Simulation summary

Formula	System	Functional	Remark	net Bader charge of the germanium atom in the ground state [e]	Atoms-in-molecules (AIM) charge on Ge with the core vacancy present and its charge counted [e]
unpassivated germanium (100) in the p(2×2) tilted-dimer structure	surface Ge atom (bonded to H and 3 Ge; 0.5 Å below the adsorbate-free surface's top heavy atom) beside the adsorbed product of the step H2O → OH* + H* (H2O dissociates at a bond to H), surface coverage 0.78 nm⁻²	r2SCAN on r2SCAN+rVV10 geometries	the product may have lower forms	0.27	-0.03